Simulation summary

## Bi2SeS2 (space group R-3m, #166)
r2SCAN+rVV10 results
magnetic moment per atom: 0.00 μB/atom

## lead(II) oxide (space group P4/ncc, #130)
HSE06+D3 results
magnetic moment per atom: 0.00 μB/atom

## MgScAlSe4 (space group P4122, #91)
r2SCAN results
magnetic moment per atom: 0.00 μB/atom

## lithium tetrasilicate (space group Ccc2, #37)
r2SCAN results
magnetic moment per atom: 0.00 μB/atom

## Ta8N13 (space group Pmm2, #25)
r2SCAN results
magnetic moment per atom: 0.00 μB/atom

## LiAl5Sb5I (space group Pmn21, #31)
HSEsol results
magnetic moment per atom: 0.00 μB/atom

## RaMo6O12 (space group C2/m, #12)
HSE06 results
remark: the magnetic order is undecided
magnetic moment per atom: 0.00 μB/atom

## Lu15AlTi8O40 (space group P1, #1)
r2SCANh results
magnetic moment per atom: 0.00 μB/atom

## MgIn2SnSb4 (space group P-42m, #111)
r2SCAN+rVV10 results
magnetic moment per atom: 0.00 μB/atom

## CaGaGeN3 (space group Cc, #9)
r2SCAN results
magnetic moment per atom: 0.00 μB/atom

## Mn2FeN3 (space group Cmcm, #63)
r2SCAN results
magnetic moment per atom: 0.00 μB/atom

## KNa3Ga4Te8 (space group P21, #4)
r2SCAN results
magnetic moment per atom: 0.00 μB/atom

## W2Ge3Si (space group P4mm, #99)
r2SCAN results
magnetic moment per atom: 0.00 μB/atom

## Ba3Sn2Te6 (space group R-3c)
HSE06 results
magnetic moment per atom: 0.00 μB/atom

## LuY3S6 (space group P21/m, #11)
r2SCAN+rVV10 results
magnetic moment per atom: 0.00 μB/atom

## Ni6InTe2 (space group I4mm, #107)
r2SCAN results
remark: the magnetic order is undecided
magnetic moment per atom: 0.00 μB/atom

## Au3Cd5 (space group I4/mcm, #140)
r2SCAN results
magnetic moment per atom: 0.00 μB/atom

## Cs3SbO3 (space group P213, #198)
r2SCAN+rVV10 results
magnetic moment per atom: 0.00 μB/atom

## HfMo3C3 (space group Pm-3m, #221)
r2SCAN results
magnetic moment per atom: 0.00 μB/atom

## Fe2Co (space group P4/mmm)
r2SCAN results
magnetic moment per atom: 2.45 μB/atom

## MnAs4O7 (space group P1, #1)
r2SCAN+U results
magnetic moment per atom: 0.00 μB/atom

## CuS4O13 (space group P21/c, #14)
r2SCAN+U+rVV10 results
remark: the magnetic order is undecided
magnetic moment per atom: 0.06 μB/atom

## Cs2GaTaSe3S2 (space group C2, #5)
r2SCAN+rVV10 results
magnetic moment per atom: 0.00 μB/atom

## LaCdSb2 (space group P4/nmm, #129)
r2SCAN+rVV10 results
magnetic moment per atom: 0.00 μB/atom

## MgPdSi (space group Pnma)
r2SCAN results
magnetic moment per atom: 0.00 μB/atom

## Ca2FeScO6 (space group P21/c, #14)
r2SCAN+U results
magnetic moment per atom: 0.00 μB/atom

## pyrite-type gold diantimonide
r2SCAN results
magnetic moment per atom: 0.00 μB/atom

## Cs3Cu2Br5 (space group Pnma, #62)
r2SCAN+rVV10 results
magnetic moment per atom: 0.00 μB/atom

## CO2 (space group P42/mnm)
r2SCAN+rVV10 results
magnetic moment per atom: 0.00 μB/atom

## KTiO(OH)3 (space group P213, #198)
HSE06 results
magnetic moment per atom: 0.00 μB/atom

## Cu2VI5 (space group Cm, #8)
r2SCAN results
remark: the magnetic order is undecided
magnetic moment per atom: 0.26 μB/atom

## Ni23Ge6Te4 (space group Amm2, #38)
r2SCAN+rVV10 results
magnetic moment per atom: 0.00 μB/atom